DFT results

r2SCAN+rVV10 gives the etch step *TiF2 + *O + HF(g) + H2O(g) → *TiF2-F + *O-H + H2O(g), where F is shared with Ti (HF splitting its H-F bond over TiF2 and O, with H2O as the proton's relay) on fluorinated anatase TiO2(101), with 5.2 terminal F and 5.2 bridging F per nm² (1.16 nm² cell) a bond length of the newly formed Ti–F bond in the product state of 2.00 angstrom and a bond length of the newly formed O–H bond in the product state of 0.97 angstrom.